Simulation summary

According to r2SCAN meta-GGA, Sc at the (10-12)[1-210] symmetric tilt grain boundary in hcp Ru (substituting on the most open Ru site, one solute atom per 0.69 nm²) (remark: this method missed its lab check) has a ΔE$_{seg}$ (bulk Ru substitutional reference, negative = exothermic segregation) of -0.85 eV.